Calculated properties

Compound	Case	Functional	Remark	IR band intensity per simulation cell (electric field along the surface normal) [km/mol]
α-cristobalite SiO2(101) slab bearing 4.9 single silanols (≡Si-OH) per square nanometer of surface	band of the bend of CH bonded to two C and Hf (mixed with the C-C stretch of CH bonded to two C and Hf; the 3rd highest in wavenumber of 6 such; 4 modes per cell) at the reacting site after the step O-H* + HfCp2Cl2 → O-Hf(C5H5)2Cl* + HCl, simulation cell of 1.6 nm²	rev-vdW-DF2	not checked against measurements; the product may have lower forms	3.3